6H-ZnS in P63mc, started as P63mc (form 2) by PET-OMat-S (machine-learned potential) → relative energy E_rel vs. the P63mc (form 1) polymorph -0.35 meV/atom
SiC in P63/mmc by non-SCC DFTB (tight binding) → relative energy E_rel vs. the P63mc (form 1) polymorph 1117 meV/atom